Calculated properties

| Formula | Space group | Theory | Remark | Result |
|---|---|---|---|---|
| ordered Sr0.5Ca0.5F | No. 166 | DFT (r2SCAN) | - | formation enthalpy -3.10 eV atom⁻¹ |
| Pd6GaSb | No. 123 | DFT (r2SCAN) | - | n(Pd 4d) per atom summed over filled states 9.3; centre of gravity of the occupied Pd 4d states with respect to the Fermi energy -2.75 eV; n(Ga 4s) per atom summed over filled states 1.3; centre of gravity of the occupied Ga 4s states with respect to the Fermi energy -6.29 eV; n(Ga 4p) per atom summed over filled states 1.9; centre of gravity of the occupied Ga 4p states with respect to the Fermi energy -3.82 eV |
| CaLa2Pd9 | R-3m | DFT (r2SCAN) | - | zz component of the Ca electric-field-gradient tensor in its principal axis system 3.61 ×10²¹ V/m²; electric field gradient asymmetry η at the calcium nucleus 0.00; absolute value of the nuclear quadrupole coupling constant of calcium 3.57 MHz; highest ν_NQR(Ca) 0.764 MHz; zz component of the La electric-field-gradient tensor in its principal axis system 2.28 ×10²¹ V/m²; electric field gradient asymmetry η at the lanthanum nucleus 0.00 |
| Y6CTe2 | No. 14 | r2SCAN+rVV10 | - | formation enthalpy -0.82 eV atom⁻¹ |
| Sc4Pd2AuZn | R-3m | DFT (r2SCAN) | - | n(Zn 3d) per atom summed over filled states 9.9; centre of gravity of the occupied Zn 3d states with respect to the Fermi energy -7.31 eV |
| MnGa2Cl8 | No. 12 | r2SCAN+U+rVV10 shifted to the HSE06 gap | - | RI (long-wavelength limit) 1.74; ε_inf 3.04; index of refraction at 589 nm 1.77; long-wavelength Δn 0.059; birefringence Δn at 589 nm 0.063; Abbe number 41 |
| Y3Zr4 | No. 176 | DFT (r2SCAN) | - | interband ε2 at 3 eV 13; interband ε2 at 5 eV 5.8 |
| Cd2ZrF8·6H2O | No. 15 | r2SCAN+rVV10 | - | elastic stiffness constant C46 -0.8 GPa |
| CuVS3 | No. 62 | hybrid DFT (HSE06) | - | calculated direct gap Eg^dir 0.83 eV; calculated SOC-corrected band gap 0.74 eV; calculated Eg^dir (with SOC) 0.82 eV |
| ordered Rb0.5K1.5CdSn | No. 6 | r2SCAN shifted to the HSE06 gap | - | calculated absorption onset energy minus bandgap 0.34 eV; optical absorption edge at 10 μm⁻¹ (direct transitions only) 1.56 eV; linear absorption coefficient (direct transitions, 589 nm) 49 per μm; ideal PCE at 0.5 μm absorber thickness (direct transitions only) 5.8 % |
| RuRhGaSi | No. 216 | DFT (r2SCAN) | metallic, and in good metals electrons carry most of the heat | B/G 2.93; longitudinal sound velocity 6.03 km s⁻¹; transverse speed of sound 2.92 km s⁻¹; Debye velocity 3.28 km s⁻¹; characteristic Debye temperature Θ 416 K; lower limit of lattice thermal conductivity 1.2 W m⁻¹ K⁻¹ |
| La4SnGeO | Cmcm | DFT (r2SCAN) | - | g(EF) 0.74 per eV per atom |